Computed values

AuGaO3 (No. 9); DFT (PBEsol); formation enthalpy: -0.9 eV atom⁻¹
CdSnCl4 (No. 12), 2D form, 1 ML; HSE06@PBE; theoretical band gap E_g: 3.9 eV
Fe4Ni, (001)-cut slab, ~7 Å thick, outermost Fe replaced by Mn; DFT (PBE); mean nearest-neighbour distance: 2.512 Å; geometric thickness (center to center of the outermost atoms): 5.986 Å; nearest-neighbour distance from a substitution site to the rest of the slab: 2.563 Å
MgSiO3 (100) surface (No. 12), 20.7-Å-thick slab; PBE+D3(BJ); E_vac − E_CBM: 3.2 eV
polar orthorhombic ZrO2; HSE06@PBE; theoretical band gap E_g: 5.8 eV [experimental value: ZrO2 (phase not stated): band gap = 5.8 eV (gate oxide)]
Co2NiSi6 (No. 71); PET-MAD-S 1.6 (machine-learned potential); volume per atom: 13 Å³ per atom
ordered Cd0.2Zn0.8S (11-20) surface (No. 160), 3.8-Å-thick slab; r2SCAN meta-GGA (remark: doubtful: it includes the strain energy of another functional's geometry); surface energy: 0.4 J m⁻²
CuPt-ordered GaAlAs2 (R3m); PET-OMAD-S (machine-learned potential); volume per atom: 23 Å³ per atom
WHfS2Te2 (No. 187); PBE+D3(BJ); density of states within about 0.4 eV of the Fermi energy: 0.409 states/eV per atom
RuMnO4 (010) surface (No. 65), 12.8-Å-thick slab; DFT (PBE) (remark: doubtful); maximum local spin moment: 3.003 μ_B
HfSnO4 (001) surface (No. 13), 10.6-Å-thick slab; HSE06@PBE; E_vac − E_CBM: 3.4 eV
wurtzite AlN (P63mc), (10-10) surface, 10.8 Å film; r²SCAN+rVV10 (remark: doubtful: it includes the strain energy of another functional's geometry); surface energy: 2.6 J m⁻²